## Hf2N4TiVZr4 (space group Imm2, No. 44)
r²SCAN results
remark: doubtful: the cell and its end members may not have kept one structure
HfZr2TiN2–HfZr2VN2 mixing energy (Amm2 endmembers as reference): 0.129 meV per atom